Simulation summary

Calculations on a surface Ge atom (bonded to 4 Ge; 3.3 Å below the surface's top heavy atom; one of 8 alike) of Cl–Ge(100)(2×1) with one Ge–Cl bond per dimer atom with r²SCAN+rVV10 yield a shortest Ge-Ge bond distance of 2.45 Å and a maximum Ge–Ge bond length of 2.47 Å.